Calculated properties

[r2SCAN+rVV10] tetragonal MoO₂ (100) grown on rhombohedral MgPdF₆ (011̄2): shortest distance across = 1.86 Å, interface dipole = -1.67 eV
[r2SCAN+rVV10] cubic LaPd₃ (111) grown on hexagonal NaO (0001): shortest distance across = 2.17 Å, interface dipole = 1.54 eV